r2SCAN-D4//ωB97X-D3(BJ) run on gaseous CoCp(NMe3)⁺, quartet, cation of: (cyclopentadienyl)(trimethylamine)cobalt (remark: the doublet is spin-contaminated, so the true gap may differ much) finished: E_elec(S = 1/2) − E_elec(S = 3/2) = 0.26 eV